At the LAK on r2SCAN geometries level, an O atom (neighbours Zn at 1.91 Å (which has 4 O), Zn at 1.95 Å (3 O), Zn at 1.98 Å (4 O), In at 2.15 Å (6 O); 2.37 Å from the defect) at an O vacancy holding one H (charge -1; as H on metal; the missing O was bonded to 2 In and 2 Zn; nearest metals Zn at 1.9 Å, Zn at 2.0 Å, In at 2.2 Å, In at 2.4 Å and Zn at 3.3 Å) in amorphous ternary oxide containing indium and zinc in a mole ratio of 1 to 2 (remark: such values missed their lab check; a learned potential made the glass; it may ionize in a larger cell; metals trap two of the electrons, and in HSE06 such forms are almost never as stable as charge +1; the sign means little, as η is near 1) shows a quadrupole coupling C_Q of ¹⁷O of 2.43 MHz and a field-gradient asymmetry η of 0.92.
At the rev-vdW-DF2 level, Hf(N(CH3)2)Cp adsorbed on Si-terminated HfSi(210) (axes b < c < a) shows a shortest bond from adsorbate Hf to surface Si of 2.58 Å, a shortest bond from adsorbate Hf to surface Hf of 3.10 Å, a shortest bond from adsorbate N to surface Hf of 2.33 Å, a Hf-N bond length within the adsorbate of 2.22 Å, a C-N bond length within the adsorbate of 1.48 Å and a longest Hf-C bond length within the adsorbate of 2.52 Å.
According to harmonic transition-state theory on RPBE//rev-vdW-DF2, CH3NHCH(a) → CH3NHC(a) + H(a) on the W(110) facet has a log10 of the forward rate constant in s⁻¹ (200 °C) of 10.8, a log10 of the forward rate constant in s⁻¹ (300 °C) of 11.2, a log10 of the forward rate constant in s⁻¹ (400 °C) of 11.5 and a log10 of the backward rate constant in s⁻¹ (300 °C, per site at unit coverages) of 5.1.
At the r2SCAN+rVV10//rev-vdW-DF2 level, the reaction BH2OC(CF3)(CHC(CF3)(O))* → BHOC(CF3)(CHC(CF3)(O))* + H* on Ru(0001) (remark: the same calculation in rev-vdW-DF2 missed its lab check; DFT didn't follow the whole path) shows an activation barrier from the adsorbed reactant of 0.09 eV and an energy of the transition state relative to the gas-phase reactant of -3.83 eV.
At the DD-r2SCAN level, the O_i–As_Si center in alpha-quartz silicon(IV) oxide (in its lowest form at each charge) (remark: not checked against measurements) shows a transition level above valence band (0/-1) of 4.79 eV, a pressure coefficient of the transition level's height above the valence band (0/-1) of 108 meV/GPa and a pressure coefficient of the transition level's depth below the conduction band (0/-1) of 21 meV/GPa.
At the r2SCAN on HSE06 geometries level, interstitial H in BN (space group F-43m) (charge 0, spin 1/2, about C3v symmetry, nucleus: N with 4 B at 1.55 to 1.56 Å, 3.66 Å from the atom with the most spin, mean of 3 alike) (remark: in a test radical the isotropic part was over 25% off the all-electron value) shows an isotropic ¹⁴N hyperfine coupling a of 9.16 MHz and an axial ¹⁴N hyperfine coupling b (A∥ = a + 2b) of 0.47 MHz.
At the rev-vdW-DF2 level, acac-covered NiAl(110) with Al/Ni termination (0.94 nm² cell, acac: acetylacetonate) shows a work function (4.3 per nm²) of 2.58 eV and a mean Bader charge per adsorbate (4.3 per nm²) of -1.23 e.
At the transition-state theory on r2SCAN+rVV10 level, tetrakis(dimethylamido)hafnium adsorbed on a full inhibitor layer of 1,3-dimethylimidazol-2-ylidene (bound by IMe → C5H7N2* + ½ H2; 3.4 per nm²), less one molecule per cell, on bare copper(111) (1.48 nm² cell, gas at 10 Pa) (remark: not checked against measurements; with estimated vibrations) shows a log10 of the equilibrium fractional coverage by the intact molecule, ignoring reactions (250 °C) of -5.7.